First-principles data

DFT (r2SCAN) predicts that Mg on Ga's site at the Ga core of the 30° Shockley partial in GaAs in F-43m (Burgers vector 1/6⟨112⟩, line along ⟨110⟩, glide plane (111), core structure: glide set, with its core atoms paired along the line, one defect per 16.0 Å of line) (remark: this method missed its lab check in Si; includes the potential of a charged line, which depends on the cell) has a defect–dislocation binding energy at E_F = E_V + 0.18 eV, positive for attraction of 0.69 eV and a defect–dislocation binding energy at E_F = E_V + 0.88 eV, positive for attraction of 0.23 eV.

DFT (r2SCAN) gives interstitial silicon atom at a pure-edge Lomer dislocation in Si in No. 227 (Burgers vector 1/2⟨110⟩, line along ⟨110⟩, glide plane (001), core structure: 5/7 ring, one defect per 15.4 Å of line) (remark: this method missed its lab check; the crystal between the cell's cores is strongly sheared) a defect–dislocation binding energy at E_F = E_V + 0.21 eV, positive for attraction of 1.64 eV and a defect–dislocation binding energy at E_F = E_V + 0.54 eV, positive for attraction of 2.30 eV.

dielectric-dependent r2SCAN hybrid on r2SCAN geometries gives carbon interstitial at the 30-degree C-core basal-plane Shockley partial in SiC in No. 186 (4H polytype, Burgers vector 1/3⟨1-100⟩, line along ⟨11-20⟩, glide plane (0001), core structure: glide set, with its core atoms paired along the line, one defect per 12.3 Å of line) (remark: the same calculation in r2SCAN missed its lab check in Si; the core shifts or is rebuilt, so it depends on the defects' spacing) an E_b to the dislocation (q = 0, E_b > 0 attractive) of 4.80 eV.